First-principles data

HSE06 + one-dimensional multiphonon theory predicts that the complex formed by a substitutional F impurity at the O site and a H interstitial in α-quartz SiO₂ (total magnetization (μB): 1 for q = -1, 0 for q = -2) (remark: it has rearranged away from the named sites; one charge is never the lowest (negative U); the pair isn't bound at some charges; one vibration describes it poorly; the repulsion is overstated; such values missed their lab check badly, and real capture can be far faster) has a direct MPE electron capture cross section at 300 K (initial charge -1) of 3.4e-19 cm², a direct MPE electron capture cross section at 150 K (initial charge -1) of 1.1e-20 cm², a direct MPE electron capture cross section at 450 K (initial charge -1) of 1.7e-18 cm², a direct multiphonon rate coefficient for electron capture at T = 300 K into the defect with initial charge q = -1 of 5.7e-12 cm³/s and a thermal activation energy of σn near 300 K, electron capture at q = -1 of 0.11 eV.